DFT results

With DFT-PBEsol, we obtain for an isolated sheet of SnBrI (at the lattice parameters of PbBrI) a mean nearest-neighbor separation of 3.053 angstrom, a vertical distance between the top and bottom atoms of 3.390 angstrom and an average Sn-site bond length (6 nearest neighbors) of 3.083 angstrom.